L12 Mn<sub>3</sub>Ge
functional: r2SCAN
density: 7.13 g/cm^3
E<sub>hull</sub> (compound itself excluded from the hull): 21 meV/atom
DOS at E<sub>F</sub>: 0.54 per eV per atom

In<sub>3</sub>VO<sub>6</sub> (space group Ia-3, #206), gap: own, wavelength: 589, thickness: 50
functional: r²SCAN+U
calculated optical absorption edge minus bandgap: 1.50 eV
calculated Kane parameter E<sub>p</sub> for the transition across the lowest direct bandgap: 0.00 eV
real part of the complex refractive index at 589 nm: 2.24
Δn(589 nm): 0.000

AgHg<sub>2</sub>BSe<sub>4</sub> (space group I-4, #82)
functional: r²SCANh
volume: 24.0 Å3/atom

lithium nickel vanadate (space group Imma, #74)
functional: Boltzmann equation in the hybrid HSE06
coherence fraction κ<sub>C</sub>/κ<sub>L</sub> at 300 K (HSE06, BTE): 7.60 %
phonon ⟨Γ/ω⟩ at 300 K (HSE06, BTE): 3.33 %

Ca<sub>3</sub>Ga<sub>2</sub>P<sub>4</sub> (space group C2/c, #15)
functional: HSE06
calculated minimum direct band gap: 1.78 eV
calculated band-gap energy (incl. SOC): 1.67 eV
density: 3.16 g/cm^3
E<sub>hull</sub> (compound itself excluded from the hull): -1 meV/atom
experiment: density = 3.174 g/cm³ (monoclinic, single crystal, 200 K, X-ray density)

MgMoF6 (space group R-3)
functional: Meep, on r²SCAN with the gap of HSE06
wire-grid polarizer extinction ratio at 248 nm: -0.1 dB
WGP transmittance at 248 nm: 99 %

LiTi<sub>4</sub>N<sub>5</sub> (space group I4/m, #87)
functional: r2SCAN
total magnetic moment per atom: 0.00 μB per atom

ilmenite-type zinc metagermanate (space group R-3, #148)
functional: DD-r²SCANH with spin-orbit coupling
calculated bandgap energy: 5.69 eV

Zr<sub>2</sub>TaC<sub>2</sub> (space group C2/c, #15)
functional: r2SCAN
volume: 14.8 Å3/atom

cotunnite-type calcium dihydride(111) (space group Pnma, #62)
functional: r²SCAN+rVV10
surface energy: 0.79 J/m²

Pt<sub>2</sub>MnAl (space group I4/mmm, #139)
functional: r2SCAN
remark: the magnetic order is undecided
maximum on-site magnetic moment: 4.02 μB
saturation magnetization: 0.00 T
unsigned degree of spin polarisation at E<sub>F</sub>: 0.00 %
E(lowest non-FM order) − E(FM): -2 meV per magnetic atom

ordered FeGa<sub>0.25</sub>Al<sub>0.75</sub>(211) (space group I4/mmm, #139)
functional: r2SCAN
surface energy: 1.92 J/m²